Calculated properties

bare monoclinic HfO2(001), C atom (bonded to 3 H and O) of intact adsorbed MeOH, coverage 0.95 per nm² | r²SCAN on r²SCAN+rVV10 geometries (remark: the surface is metastable, as it has a lower form; at best metastable, as a reacted form is lower) | ground-state Bader charge of C 0.44 e | q_Bader(C) with the core hole (hole charge included) -0.61 e | screening electrons gained by the adsorbate with the core hole (Bader count, which overstates charge transfer) 0.17
non-crystalline Al2O3 with 7.2 surface OH groups per square nanometer, reaction OH* + Hacac → acac* + H2O (Hacac = acetylacetone (enol)), 1.11 nm² surface unit cell | HSE06-D3(BJ)//r²SCAN+rVV10 (remark: not checked against measurements; one patch of a glass that a learned potential made; other bonds change too; the slab has a lower form) | reaction energy to the adsorbed products, relative to the separated reactants -1.05 eV | overall energy change of reaction from isolated reactants to isolated products -0.29 eV | ΔE_des (gaseous product) 0.76 eV
wurtzite GaN [P63mc], B on Ga's site, charge +1, spin 1/2, about C3v symmetry, nucleus: Ga with 4 N at 1.95 Å, 4.35 Å from the atom with the most spin, mean of 6 alike | DD-PBE0 on HSE06 geometries | ⁶⁹Ga quadrupolar coupling constant CQ 1.39 MHz | spin-up minus spin-down electron count in the atom's Voronoi cell 0.001 electrons
clean GaP(001)-(2×4) in the mixed-dimer model, reaction PH3(g) → PH2* + H* (dissociative adsorption; PH2 goes to the Ga atom and H to the P atom) at the two atoms of one dimer (bare Ga and bare P), surface cell area 2.36 nm² | r²SCAN+rVV10 | QTAIM (Bader) charge of the reacting Ga atom at the transition state 0.46 e | QTAIM (Bader) charge of the reacting H atom at the transition state 0.04 e
a-In–Ga–Zn–O with cation ratio In:Ga:Zn = 1:2:1, Zn atom (bonded to 4 O at 1.86 to 2.04 Å), pristine structure from quench run 4 | r²SCAN with semicore states (remark: such values missed their lab check; a learned potential made the glass; the sign means little, as η is near 1) | ⁶⁷Zn quadrupolar coupling constant C_Q 26.8 MHz
a-SiCN:H with 39 at.% H (modeled as Si36N22C28H54), reaction Si-C + CH3OH → Si-OCH3 + H-C of one molecule with one Si-C bond, for one 1.89 Å Si–C linkage singled out for a low-lying reaction product, its attacked Si joined to 1 H, 1 N and 2 C and its outgoing C to 1 H and 3 Si at 90°, 110° and 146° to the linkage | PBE0-D3(BJ) on r²SCAN+rVV10 geometries (remark: the same calculation in r2SCAN+rVV10 missed its lab check on reaction energies; the glass is a bond-switching model) | reaction energy relative to the gas-phase molecule and the pristine glass (negative = exothermic) -2.13 eV
CHCHCCH2O* → CHCHCCHO* + H* on Ru(10-15) | harmonic transition-state theory on r²SCAN+rVV10//rev-vdW-DF2 (remark: the same calculation in rev-vdW-DF2 missed its lab check on barriers) | log10 of the rate constant of the forward reaction in s⁻¹ at 200 °C 8.1 | log10 of the rate constant of the forward reaction in s⁻¹ at 300 °C 9.1 | log10 of the rate constant of the forward reaction in s⁻¹ at 400 °C 9.8 | log10 of the reverse rate constant in s⁻¹ at 300 °C, per site at unit coverages 3.2
O-site N dopant in amorphous InGaZnO (In/Ga/Zn = 5/1/6), O site coordinated by two In (2.03, 2.09 Å) and two Zn (2.05, 2.44 Å) in the pristine host | HSE06 hybrid DFT (remark: a learned potential made the glass; not checked against measurements, and a related check on crystals missed; a single hole may be bound too weakly; one site in one model) | defect correlation energy U_eff -0.38 eV
bare Mo(110), surface Mo atom (bonded to 10 Mo, and to Si of the adsorbate; 0.1 Å above the adsorbate-free surface's top heavy atom) beside reacted SiHCl3 (split into SiH (on Mo) and 3 × Cl (on Mo)), coverage 0.89 per nm² | RPBE ΔSCF on r²SCAN+rVV10 geometries (remark: its lab check passed, but had no case like this; other products may be lower) | EB(Mo 3d5/2) (EF = 0, calibrated to one experimental line) 227.74 eV | Mo 3d5/2 chemical shift referenced to the substrate's own Mo 3d5/2 line -0.16 eV
Cu_Ga-H complex near the a-Al2O3/a-InGaZnO4 interface, 1.9 Å from interface 1 on the amorphous InGaZnO4 side | HSE06 hybrid DFT (remark: one site in one model; shallow levels aren't counted; includes a wider rearrangement of the stack; its depth differs with its charge) | equilibrium charge state for EF = E_VBM of a-InGaZnO4 3 e | thermodynamically stable charge state for EF at the a-InGaZnO4 CBM 0.00 e
SiCl3I_ads → SiCl2I_ads + Cl_ads on silicon-terminated NiSi2(111) | rev-vdW-DF2 | d(Si–Cl) at the transition state for the bond being cleaved 2.65 Å | abs(ν_imag) at the TS, rigid slab 126 cm⁻¹ | q_ads(TS), net Bader charge -0.65 e | ΔZPE‡ (forward) -0.05 eV
clean (100) surface of silicon with p(2×2) ordering of buckled dimers, surface Si atom (bonded to 3 Si, and to O of the adsorbate; 0.3 Å below the adsorbate-free surface's top heavy atom) beside reacted SiMe3(OH) (split into C3H9Si (on Si) and OH (on Si)), coverage = 0.85/nm2 | r²SCAN on r²SCAN+rVV10 geometries (remark: other products may be lower) | ground-state Bader charge of Si 0.91 e | q_Bader(Si) with the core hole (hole charge included) -0.23 e
gaseous MoH2, name: molybdenum dihydride | ωB97X-D3(BJ) | Mo–H distance (center to ligand) 1.714 Å | H–Mo–H valence angle 109 deg
gaseous TiClI, name: chloroiodotitanium | CCSD(T)//ωB97X-D3(BJ) (remark: not checked against measurements; probably a little low, as the bonds to iodine come out too short) | electron affinity at the fixed neutral geometry 1.18 eV
amorphous In-Ga-Zn oxide (In:Ga:Zn = 4:1:1), O atom (bonded to 2 In and 1 Ga; 2.82 Å from the defect) at an O vacancy (charge 0; the missing O was bonded to 1 In and 2 Ga; nearest metals Ga at 1.4 Å, In at 1.9 Å, Ga at 2.0 Å, In at 3.5 Å and In at 3.6 Å) | r2SCAN meta-GGA (remark: not checked against measurements; a learned potential made the glass; with the core hole its sign may differ) | O 1s binding energy shift in the initial-state approximation, relative to the O mean in the pristine film -0.14 eV | O 1s binding energy shift without final-state effects, relative to the same atom in the absence of the defect 0.30 eV
the aqueous cleavage of the Si-O bond of Si(OH)3-OSi(OH)3 (a cluster model of SiO2) by OH⁻, 1 further explicit water, etchant at 1 mol/L, associative path | r²SCAN-D4/SMD//B3LYP-D4 (remark: this method missed its lab check; with so few waters the separated reactants lie too high, so the etchant seems too reactive) | overall free-energy barrier ΔG‡ (25 °C, largest climb from the reactants or any earlier minimum) 54.4 kJ mol⁻¹ | log10 k (Eyring, per bond, k in s⁻¹, 25 °C, 1 M etchant) 3.3
pre-reaction complex of the gas-phase oxidative addition Ru(C6H6) + HI → RuH(C6H6)I, S = 1 | ωB97X-D3(BJ) (ωB97X-V for some structures) | entropy difference ΔS vs. free reactants (298 K, 1 bar) -103.0 J/(mol K)
single gas-phase pair of neutral O and Mo atoms, lowest-energy electronic solution found, vs. two non-interacting atoms | scalar-relativistic r²SCAN (remark: not checked against measurements) | interaction potential at an internuclear distance of 1 Å 34.56 eV | interaction potential at an internuclear distance of 1.1 Å 17.40 eV | interaction potential at an internuclear distance of 1.2 Å 7.193 eV | interaction potential at an internuclear distance of 1.3 Å 1.112 eV | interaction potential at an internuclear distance of 1.4 Å -2.347 eV | interaction potential at an internuclear distance of 1.5 Å -4.157 eV
amorphous Si3N4 film surface with NH2 and NH site densities of 4.3 and 4.3 nm⁻², respectively, inhibitor layer of butanal (bound by butanal → C4H8O*, opening a bond of the surface), 1.16 nm² surface unit cell | HSE06-D3(BJ)//r²SCAN+rVV10 (remark: r2SCAN+rVV10 missed its lab check on layers' densities and losses; one more molecule would fit; one patch of a glass that a learned potential made; the slab has a lower form; this layer may not form) | saturation density of molecules, until sites are exhausted or further molecules bind over 0.5 eV more weakly than the first 0.9 molecules per nm²
gaseous SnH(OH)2, name: hydridodihydroxotin | ωB97M-V//ωB97X-D3(BJ) | cation relaxation energy (E_relaxed − E_neutral geometry) -1.06 eV | change in anion energy upon geometry optimization from the neutral structure -0.68 eV
underdense amorphous InGaZnO4 of density 5.53 g/cm³, O atom (bonded to 1 In, 1 Ga and 1 Zn; 3.31 Å from the defect) at an O vacancy (charge +2; the missing O was bonded to 3 Ga and 1 Zn; nearest metals Ga at 2.1 Å, Zn at 2.3 Å, Ga at 2.4 Å, Ga at 2.4 Å and Ga at 3.1 Å) | LAK on r²SCAN geometries (remark: such values missed their lab check; a learned potential made the glass) | ¹⁷O quadrupole coupling C_Q (eQV_zz/h) 3.61 MHz
zinc-blende SiGe [F-43m], complex of a Ge vacancy and a Si vacancy, an ordered alloy, charge -3, spin 1/2, about C1 symmetry, nucleus: Ge with 3 Si at 2.42 to 2.45 Å, 3.41 Å from the atom with the most spin | HSE06 hybrid DFT (remark: sensitive to the k-mesh; the isotropic part lacks core polarization) | ⁷³Ge Fermi contact hyperfine interaction -112 MHz | ⁷³Ge axial hyperfine parameter b (defined by A∥ = a + 2b) -5.10 MHz
am-In2O3, In atom (bonded to 6 O; 2.90 Å from the defect) (the higher in shift of 2 such) at interstitial H (charge -1; as a hydroxyl; nearest metals In at 2.9 Å, In at 2.9 Å, In at 2.9 Å, In at 3.0 Å and In at 3.0 Å) | r2SCAN meta-GGA (remark: not checked against measurements; a learned potential made the glass; it may ionize in a larger cell; metals trap two of the electrons, and in HSE06 such forms are almost never as stable as charge +1; includes a lasting rearrangement of the glass; without the cell's charged background, about 0.2 eV higher per unit of positive charge; with the core hole its sign may differ) | In 1s binding energy shift in the initial-state approximation, relative to the In mean in the pristine film 0.14 eV | In 1s binding energy shift without final-state effects, relative to the same atom in the absence of the defect 0.21 eV
a-In–Ga–Zn–O with cation ratio In:Ga:Zn = 2:1:1, O atom (bonded to 1 In, 1 Ga and 1 Zn; 3.98 Å from the defect) at an O vacancy (charge +2; the missing O was bonded to 2 In and 2 Zn; nearest metals Zn at 1.8 Å, Zn at 2.1 Å, In at 2.3 Å, In at 2.7 Å and Ga at 3.3 Å) | r2SCAN meta-GGA (remark: not checked against measurements; a learned potential made the glass; includes a lasting rearrangement of the glass; without the cell's charged background, about 0.2 eV higher per unit of positive charge; with the core hole its sign may differ) | O 1s binding energy shift in the initial-state approximation, relative to the O mean in the pristine film -0.25 eV | O 1s binding energy shift without final-state effects, relative to the same atom in the absence of the defect -0.06 eV